Computed values

- AlCo2GaNi2Ti2 (P-4m2, no. 115), neutral V_Co, vs. pure elements, 32 atoms/cell: r²SCAN+rVV10 (remark: doubtful: it includes the strain energy of another functional's geometry) defect formation energy 0.99 eV
- GaO6ScZn3 (R3m, no. 160), neutral V_Zn (site 3 of 3), vs. pure elements, 33 atoms/cell: DFT-HSE06 (remark: doubtful: it includes the strain energy of another functional's geometry) defect formation energy 7.14 eV
- As2Cu3Fr3 (R-3m, no. 166), neutral V_Cu, vs. pure elements, 32 atoms/cell: r²SCAN+rVV10 (remark: doubtful: it includes the strain energy of another functional's geometry) defect formation energy 0.67 eV
- AlGaPSb (P2/m, no. 10), neutral P_Sb, vs. pure elements, 32 atoms/cell: r²SCAN+D3(BJ) defect formation energy -0.97 eV
- InLa3O3 (C2/m, no. 12), neutral V_In, vs. pure elements, 28 atoms/cell: BEEF-vdW (remark: doubtful: it includes the strain energy of another functional's geometry) defect formation energy 1.77 eV
- Al6AsNSb4 (C2, no. 5), neutral V_Sb (site 1 of 4), vs. pure elements, 36 atoms/cell: MACE-MPA-0+D3(BJ) (machine-learned potential) defect formation energy 1.81 eV
- Pt14TaV (P4/mmm, no. 123), neutral vanadium-on-Pt antisite (site 1 of 5), vs. pure elements, 32 atoms/cell: DFT-PBEsol defect formation energy -1.37 eV
- SnGe15 (Amm2), neutral Ge vacancy (site 1 of 11), 32-atom cell, Sn-rich: DFT-PBEsol defect formation energy 2.11 eV